Calculated properties

BaCaTiSe4 in P2_1/m
functional: SevenNet-0 (machine-learned potential)
frequency of the lowest Γ-point optical mode (negative values denote imaginary frequencies): -38.44 cm-1

Cu4MgHgSn2Se4Te4 in Amm2
functional: PET-OMat-S (machine-learned potential)
frequency of the lowest Γ-point optical mode (negative values denote imaginary frequencies): 29.33 cm-1

Sr4N2FBr in R-3m
functional: PET-MAD-S 1.6 (machine-learned potential)
frequency of the lowest Γ-point optical mode (negative values denote imaginary frequencies): 40.12 cm-1

BaLaCuS2Te in Cmcm
functional: PET-OMAD-S (machine-learned potential)
frequency of the lowest Γ-point optical mode (negative values denote imaginary frequencies): 22.28 cm-1

TiAgAl3 in P3m1
functional: EAM (force field)
frequency of the lowest Γ-point optical mode (negative values denote imaginary frequencies): 67.73 cm-1

MnCr2TiSe6 in R3
functional: PET-OMat-S (machine-learned potential)
frequency of the lowest Γ-point optical mode (negative values denote imaginary frequencies): 77.75 cm-1

MgZn2O3 in P3m1, +2.4% uniaxial strain along [11-20], other dimensions held
functional: r2SCAN meta-GGA
frequency of the lowest Γ-point optical mode (negative values denote imaginary frequencies): 58.30 cm-1
mean electronic dielectric constant ε∞: 3.750
zero-frequency electronic refractive index (directional average): 1.937

CoAgCu5 in R3m
functional: EAM (force field)
frequency of the lowest Γ-point optical mode (negative values denote imaginary frequencies): 32.72 cm-1

Au2AgSn6 in C2/m
functional: SevenNet-l3i5 (machine-learned potential)
frequency of the lowest Γ-point optical mode (negative values denote imaginary frequencies): 13.43 cm-1

Hg6S5Se in C222
functional: PET-OMat-S (machine-learned potential)
frequency of the lowest Γ-point optical mode (negative values denote imaginary frequencies): 25.05 cm-1

Pb2Mg2S3Se in R3m
functional: MACE-MPA-0+D3(BJ) (machine-learned potential)
frequency of the lowest Γ-point optical mode (negative values denote imaginary frequencies): 38.06 cm-1

Sr4ZnCdSi4O2S12 in P-4
functional: MACE-MPA-0 (machine-learned potential)
frequency of the lowest Γ-point optical mode (negative values denote imaginary frequencies): 51.98 cm-1

La8As2Te4SeS in C2/m
functional: DFT (PBEsol)
frequency of the lowest Γ-point optical mode (negative values denote imaginary frequencies): 61.09 cm-1

Mg4SiGe3N8 in P-4
functional: PET-OMAD-S (machine-learned potential)
frequency of the lowest Γ-point optical mode (negative values denote imaginary frequencies): 174.2 cm-1

YAuOS in Cmme
functional: SevenNet-l3i5 (machine-learned potential)
frequency of the lowest Γ-point optical mode (negative values denote imaginary frequencies): 30.56 cm-1

NaBa2O6Br in Fm-3m, on the lattice of NaBa2O6I
functional: DFT (PBEsol)
frequency of the lowest Γ-point optical mode (negative values denote imaginary frequencies): 69.52 cm-1
double refraction (ne − no): 0.000

Ru3Ni5 in Cmmm
functional: SevenNet-l3i5 (machine-learned potential)
frequency of the lowest Γ-point optical mode (negative values denote imaginary frequencies): 105.0 cm-1

Mn5C3 in I4/mcm
functional: MACE-MPA-0 (machine-learned potential)
remark: doubtful: it relaxed to a cell whose proportions differ from the given one's by over 8%
frequency of the lowest Γ-point optical mode (negative values denote imaginary frequencies): 73.11 cm-1

CsLiZnF6 in P-31c
functional: PET-MAD-S 1.6 (machine-learned potential)
frequency of the lowest Γ-point optical mode (negative values denote imaginary frequencies): 38.07 cm-1

Hf2SiGe in Pmc21
functional: PET-OMat-S (machine-learned potential)
frequency of the lowest Γ-point optical mode (negative values denote imaginary frequencies): 89.91 cm-1

AcAgSO6 in P312
functional: DFT (PBEsol)
frequency of the lowest Γ-point optical mode (negative values denote imaginary frequencies): -165.5 cm-1
reflectance (589 nm): 33.55 %
589 nm refractive index: 0.943
k at 589 nm: 1.379
193 nm refractive index: 2.106
k at 193 nm: 0.436

Na2ZnSnCl6 in R3
functional: PET-OMat-S (machine-learned potential)
frequency of the lowest Γ-point optical mode (negative values denote imaginary frequencies): 40.43 cm-1

UFe2P2 in P4/nmm, +1% biaxial strain in the (001) plane
functional: MACE-MPA-0 (machine-learned potential)
frequency of the lowest Γ-point optical mode (negative values denote imaginary frequencies): 58.93 cm-1

Mn3Ta5 in P4/mmm
functional: MACE-MPA-0 (machine-learned potential)
frequency of the lowest Γ-point optical mode (negative values denote imaginary frequencies): 59.24 cm-1

CaSn2Te3 in P-3m1
functional: PET-OMat-S (machine-learned potential)
frequency of the lowest Γ-point optical mode (negative values denote imaginary frequencies): 39.19 cm-1

Ta2MnPt9 in P4/mmm
functional: SevenNet-l3i5 (machine-learned potential)
frequency of the lowest Γ-point optical mode (negative values denote imaginary frequencies): 41.55 cm-1

C5H3ClN2O2 in P1, at 2 GPa
functional: r2SCAN+D3(BJ)
frequency of the lowest Γ-point optical mode (negative values denote imaginary frequencies): 71.70 cm-1

HfNi6Ge6 in P6/mmm
functional: DFT (PBEsol)
frequency of the lowest Γ-point optical mode (negative values denote imaginary frequencies): -55.96 cm-1

V2CoSn in Immm
functional: PET-OMat-S (machine-learned potential)
frequency of the lowest Γ-point optical mode (negative values denote imaginary frequencies): 139.0 cm-1

K4Sn4As2BiSb in I4mm
functional: PET-MAD-S 1.6 (machine-learned potential)
frequency of the lowest Γ-point optical mode (negative values denote imaginary frequencies): -44.46 cm-1

Li5RhO4 in C2/m
functional: MACE-MPA-0 (machine-learned potential)
frequency of the lowest Γ-point optical mode (negative values denote imaginary frequencies): 154.1 cm-1

BaCr4InO7 in F-43m
functional: MACE-MPA-0 (machine-learned potential)
frequency of the lowest Γ-point optical mode (negative values denote imaginary frequencies): -246.1 cm-1